{"formula": "amorphous InGaZnO4 of low density (5.24 g/cm³)", "case": "O atom (bonded to 1 In, 1 Ga and 2 Zn; 3.45 Å from the defect) at an O vacancy (charge 0; the missing O was bonded to 1 Ga and 3 Zn; nearest metals Ga at 1.6 Å, Zn at 1.7 Å, Zn at 2.5 Å, Zn at 2.6 Å and Zn at 3.7 Å)", "xc": "DFT-r2SCAN", "remark": "not checked against measurements; a learned potential made the glass; with the core hole its sign may differ", "initial-state ΔBE(O 1s) vs. the O mean in the defect-free film [eV]": -0.54, "initial-state O 1s core-level binding energy shift relative to the same atom in the defect-free structure [eV]": -0.20}
{"formula": "amorphous mixed oxide of indium, gallium and zinc in the atomic proportions 2:1:1", "case": "O atom (bonded to 1 In, 1 Ga and 1 Zn; 2.86 Å from the defect) at an O vacancy (charge 0; the missing O was bonded to 2 Ga and 1 Zn; nearest metals Ga at 1.4 Å, Ga at 1.5 Å, Zn at 2.1 Å, Ga at 2.8 Å and Ga at 3.7 Å)", "xc": "DFT-r2SCAN", "remark": "not checked against measurements; a learned potential made the glass; with the core hole its sign may differ", "initial-state ΔBE(O 1s) vs. the O mean in the defect-free film [eV]": 0.11, "initial-state O 1s core-level binding energy shift relative to the same atom in the defect-free structure [eV]": 0.15}
{"formula": "amorphous In-Ga-Zn oxide (In:Ga:Zn = 10:1:1)", "case": "O atom (bonded to 3 In; 3.77 Å from the defect) at interstitial H (charge -1; as a hydroxyl; nearest metals In at 2.6 Å, Ga at 2.7 Å, In at 2.7 Å, In at 2.7 Å and In at 2.8 Å)", "xc": "DFT-r2SCAN", "remark": "not checked against measurements; a learned potential made the glass; it may ionize in a larger cell; metals trap two of the electrons, and in HSE06 such forms are almost never as stable as charge +1; without the cell's charged background, about 0.2 eV higher per unit of positive charge; with the core hole its sign may differ", "initial-state ΔBE(O 1s) vs. the O mean in the defect-free film [eV]": -0.56, "initial-state O 1s core-level binding energy shift relative to the same atom in the defect-free structure [eV]": 0.03}
{"formula": "a-In-Ga-O (cation ratio In:Ga = 1:1)", "case": "O atom (bonded to 1 In and 2 Ga; 2.74 Å from the defect) (the lower in shift of 2 such) at an O vacancy (charge 0; the missing O was bonded to 1 In and 2 Ga; nearest metals Ga at 1.5 Å, Ga at 1.6 Å, In at 2.3 Å, In at 3.5 Å and Ga at 3.6 Å)", "xc": "DFT-r2SCAN", "remark": "not checked against measurements; a learned potential made the glass; includes a lasting rearrangement of the glass; with the core hole its sign may differ", "initial-state ΔBE(O 1s) vs. the O mean in the defect-free film [eV]": 0.18, "initial-state O 1s core-level binding energy shift relative to the same atom in the defect-free structure [eV]": 0.23}